Simulation summary

- fluorinated monoclinic HfO2(-111), with 18.3 F per nm², C atom (bonded to O and Co; C-O 1.17 Å, C-Co 1.72 Å) of intact adsorbed dicobalt hexacarbonyl tert-butylacetylene, coverage 0.76 per nm²: r2SCAN on r2SCAN+rVV10 geometries (remark: the surface is metastable, as it has a lower form; a bond of the surface opens; less sure, as electrons probably drifted into a level that the hole pulls down) final-state Bader charge of C, including the core-hole charge 0.36 e, Bader electron gain ΔN of the adsorbate in response to core ionization (overestimates the transferred charge) 0.06
- 4H-carborundum, beryllium–fluorine complex (Be_Si–F_C), 4H, q = -1, sites: C (4 Si at 1.89 Å) and Si (4 C at 1.89–1.90 Å): r2SCAN average Bader charge of 2 C atoms 3.1 Å from the defect center -2.75 e, average Bader charge of 2 Si atoms 3.5 Å from the defect center 2.73 e, average Bader charge of 2 Si atoms 3.7 Å from the defect center 2.73 e
- clean (0001) face of Al2O3 in the alpha phase, C atom (bonded to 3 H and C; one of 2 alike) of intact adsorbed HNEt2, at a coverage of 0.73/nm²: r2SCAN on r2SCAN+rVV10 geometries atoms-in-molecules (AIM) charge on C in the ground state 0.02 e, final-state Bader charge of C, including the core-hole charge -1.12 e, Bader electron gain ΔN of the adsorbate in response to core ionization (overestimates the transferred charge) 0.07, max–min spread in initial-state C 1s chemical shifts among like atoms 0.05 eV
- amorphous SiO2 (OSiMe3: 2.1 nm⁻², OH: 2.1 nm⁻²), C atom (in C5H8O2; bonded to 3 H and C; one of 2 alike) of reacted acetylacetone (enol) (turned into C6H11O2 (with CH3 from the slab, on Si)), at a coverage of 0.69/nm²: r2SCAN on r2SCAN+rVV10 geometries (remark: one small patch, and a learned potential made the glass; the surface is metastable, as it has a lower form; other products may be lower) atoms-in-molecules (AIM) charge on C in the ground state 0.03 e, final-state Bader charge of C, including the core-hole charge -1.08 e, Bader electron gain ΔN of the adsorbate in response to core ionization (overestimates the transferred charge) 0.19, max–min spread in initial-state C 1s chemical shifts among like atoms 0.25 eV